We ran DFT-r2SCAN on BaBe2N2 (I4/mcm) and found that its volumetric mass density is 4.53 g/cm³, its formation energy with respect to competing phases is -109 meV per atom and its cohesive energy per atom is 4.99 eV/atom.
We ran rev-vdW-DF2 on NbTe$_2$ (No. 167) and found that its volumetric mass density is 6.86 g/cm³, its formation energy with respect to competing phases is 44 meV per atom and its DOS at E$_F$ is 0.27 per eV per atom. Measurements on NbTe2 (hexagonal) find a density of 7.6 g/cm³ (298 K).
We ran DFT-r2SCAN on GeSi$_2$N$_4$ (No. 11) and found that its bulk modulus K is 235 GPa.
We ran DFT-HSE06 on TbCuTeS (No. 14) (remark: 4f levels left out) and found that its theoretical smallest direct gap is 1.13 eV and its theoretical band gap in the presence of spin-orbit coupling is 1.00 eV.
When CdAsP (I212121) is calculated with DFT-r2SCAN, the ΔH$_f$ is -0.1 eV/atom.
When ReGaAl (No. 107) is calculated with DFT-r2SCAN, the volume per atom is 14 Å³/atom.
We ran DFT-r2SCAN on CrTaN2 (P63/mmc) and found that its ΔH$_f$ is -1.1 eV/atom.
When CsAgZn$_{12}$Al$_2$ (No. 150) is calculated with r²SCAN+rVV10, the theoretical bandgap energy is 0.0 eV.
We ran derived from HSE06, and from the study of self-trapping (r²SCAN, with the carrier's self-interaction removed), with any spin-orbit correction on LaAs3O9 (C2221) and found that its theoretical band gap (including any spin-orbit correction) minus the self-trapped hole level depth is 2.43 eV.
We ran optB86b-vdW on LiAlNb$_2$Se$_4$Cl$_3$ (No. 146) and found that its exfoliation energy is 12.2 meV Å⁻².
We ran DFT-r2SCAN on a (20$\bar{2}$5) slab of Y$_4$AgSi$_3$As$_2$ (No. 166) and found that its E$_{surf}$ is 0.9 J/m^2.
We ran DFT-r2SCAN on SrTi$_4$(AsO$_4$)$_6$ (No. 148) and found that its ΔH$_f$ is -2.2 eV/atom.
When Hf$_2$Au$_2$H (No. 115) is calculated with DFT-r2SCAN, the net magnetization is 0.0 Bohr magnetons per atom.
When HfAl2 (Fd-3m) is calculated with DFT-r2SCAN, the volumetric mass density is 7.52 g/cm³, the formation energy with respect to competing phases is -47 meV per atom, the cohesive energy per atom is 5.02 eV/atom and the DOS at E$_F$ is 0.23 per eV per atom. Measurements on HfAl2 (P63/mmc) find a density of 7.532 g/cm³ (X-ray).
We ran DFT-r2SCAN on Ti$_2$TaO$_3$ (No. 189) and found that its volume per atom is 11 Å³/atom.
We ran DFT-r2SCAN on CuNbO$_3$ (No. 2) and found that its Debye sound velocity is 2.34 km s⁻¹, its max. P-wave velocity V$_P$ over all directions is 7.26 km s⁻¹, its slowest speed of sound in any crystal direction is 1.23 km s⁻¹, its acoustic impedance Z (polycrystal) is 22.5 MRayl and its minimum lattice thermal conductivity at 300 K (Cahill model) is 0.80 W/(m K).
We ran r²SCAN+rVV10 on GaSb$_2$S$_4$Cl (No. 11) and found that its theoretical bandgap energy is 1.7 eV.
We ran HSEsol on Cs$_{12}$Ag$_5$Bi$_6$InBr$_{36}$ (No. 12) and found that its theoretical bandgap energy is 1.8 eV.
We ran DFT-r2SCAN on a (20$\bar{3}$) slab of Y$_6$Mg$_6$N$_4$Se$_7$Br$_2$F$_2$ (No. 12) (remark: on (20−3), next to N and Y) and found that its DFT-r2SCAN reaction barrier for H$_2$ dissociation starting from the free molecule and clean surface is 0.05 eV, its r2SCAN H$_2$* dissociation barrier is 0.20 eV, its E$_{TS}$(H$_2$ dissociation, r²SCAN) is 0.05 eV and its r2SCAN dissociative adsorption energy of H$_2$ (adjacent fragments) is -0.97 eV.
We ran DFT-r2SCAN on Lu$_2$VN$_2$S$_2$ (No. 142) and found that its volumetric mass density is 7.84 g/cm³, its formation energy with respect to competing phases is 74 meV per atom, its cohesive energy per atom is 5.93 eV/atom and its DOS at E$_F$ is 0.11 per eV per atom.
We ran DFT-r2SCAN on YPd4AuHg (Cmmm) and found that its ΔH$_f$ is -0.6 eV/atom.
We ran r²SCAN+rVV10 on K$_2$PtAs$_2$ (No. 63) and found that its net magnetization is 0.0 Bohr magnetons per atom.
We ran DFT-r2SCAN on HfPtGe (No. 62) and found that its bulk modulus K is 190 GPa.
We ran DFT-r2SCAN on BaZn$_3$Al$_2$ (No. 65) and found that its volumetric mass density is 5.28 g/cm³, its cohesive energy per atom is 2.50 eV/atom and its DOS at E$_F$ is 0.272 per eV per atom.
When Li$_2$GeSe$_2$S (No. 36) is calculated with DFT-HSE06, the theoretical bandgap energy is 2.8 eV.
When Ga$_{38}$AsN$_{37}$ (No. 143) is calculated with DFT-r2SCAN, the bulk modulus K is 190 GPa.
We ran DFT-r2SCAN on a neutral Zr vacancy in Zr13Pd11Cu2Pb13 (R3) (Zr-rich) and found that its defect formation energy is 0.8 eV.
We ran r²SCANh on Cu$_{15}$PdGa$_{16}$Se$_{16}$S$_{15}$I (No. 1) and found that its ΔH$_f$ is -0.7 eV/atom.
We ran r²SCAN+D4 on HfPo$_2$ (No. 164) and found that its exfoliation energy is 15.6 meV Å⁻².
We ran DFT-HSE06 on B$_2$TeO$_6$ (No. 14) and found that its theoretical bandgap energy is 5.5 eV.
When LaHf$_2$TaC$_2$N$_2$ (No. 166) is calculated with DFT-r2SCAN, the volume per atom is 13 Å³/atom.
When LiGdHg$_{10}$Se$_4$S$_8$ (No. 1) is calculated with r²SCAN+rVV10, the ΔH$_f$ is -0.5 eV/atom.